{"compound": "K2HgO2", "space_group": "#139", "system": "-3% equibiaxial strain in (110)", "method": "GGA-PBEsol", "average of the two in-plane principal stresses (tension taken as positive) [GPa]": -3.324}
{"compound": "PbSn4Se5", "space_group": "#139", "system": "(001) in-plane biaxial strain of +2.4%, no out-of-plane cell relaxation", "method": "GGA-PBEsol", "average of the two in-plane principal stresses (tension taken as positive) [GPa]": 3.178}
{"compound": "BaPbLaPO6", "space_group": "#216", "system": "(001) in-plane biaxial strain of +3%, no out-of-plane cell relaxation", "method": "GGA-PBEsol", "average of the two in-plane principal stresses (tension taken as positive) [GPa]": 9.259}
{"compound": "Sr2ZrSnO6", "space_group": "#87", "system": "+2.25% equibiaxial strain in (001)", "method": "r²SCAN", "average of the two in-plane principal stresses (tension taken as positive) [GPa]": 6.181}
{"compound": "Ta5Cr3Al2C6", "space_group": "P3m1", "system": "-1.5% biaxial strain in the (0001) plane", "method": "GGA-PBE", "average of the two in-plane principal stresses (tension taken as positive) [GPa]": -5.080}
{"compound": "TaTi4C5", "space_group": "#139", "system": "+1.6% equibiaxial strain in (100)", "method": "GFN1-xTB (tight binding)", "average of the two in-plane principal stresses (tension taken as positive) [GPa]": 8.291}
{"compound": "WTeMo2O12", "space_group": "#8", "system": "-1% equibiaxial strain in (001)", "method": "GGA-PBEsol", "average of the two in-plane principal stresses (tension taken as positive) [GPa]": -4.177}
{"compound": "Sc2GaAlO6", "space_group": "#187", "system": "-2.4% equibiaxial strain in (11-20)", "method": "GGA-PBEsol", "average of the two in-plane principal stresses (tension taken as positive) [GPa]": -7.282}
{"compound": "Ge2Ga2Te5", "space_group": "P-3m1", "system": "+2.4% biaxial strain in the (0001) plane, other dimensions held", "method": "rVV10", "average of the two in-plane principal stresses (tension taken as positive) [GPa]": 2.045}
{"compound": "CoAg2Cu", "space_group": "#10", "system": "(010) in-plane biaxial strain of +1.6%, no out-of-plane cell relaxation", "method": "GGA-PBEsol", "remark": "doubtful", "average of the two in-plane principal stresses (tension taken as positive) [GPa]": 4.766}
{"compound": "MoAg", "space_group": "#65", "system": "-2% equibiaxial strain in (100)", "method": "GGA-PBE", "remark": "doubtful", "average of the two in-plane principal stresses (tension taken as positive) [GPa]": -0.488}
{"compound": "Ni3Cu3Sn2", "space_group": "#25", "system": "+0.5% equibiaxial strain in (001)", "method": "GGA-PBE", "remark": "doubtful", "average of the two in-plane principal stresses (tension taken as positive) [GPa]": 0.876}
{"compound": "LiCuVO4", "space_group": "#74", "system": "(010) in-plane biaxial strain of -4.5%, no out-of-plane cell relaxation", "method": "GGA-PBEsol", "remark": "doubtful", "average of the two in-plane principal stresses (tension taken as positive) [GPa]": -14.16}
{"compound": "CaLaAuSi3", "space_group": "Amm2", "system": "-2.25% biaxial strain in the (001) plane, other dimensions held", "method": "r²SCAN", "average of the two in-plane principal stresses (tension taken as positive) [GPa]": -4.466}
{"compound": "CdPbSSe", "space_group": "#160", "system": "(10-10) in-plane biaxial strain of +2%, no out-of-plane cell relaxation", "method": "GGA-PBEsol", "average of the two in-plane principal stresses (tension taken as positive) [GPa]": 2.627}
{"compound": "InGaO3", "space_group": "R32", "system": "-2.25% biaxial strain in the (0001) plane, other dimensions held", "method": "GGA-PBE", "average of the two in-plane principal stresses (tension taken as positive) [GPa]": -11.13}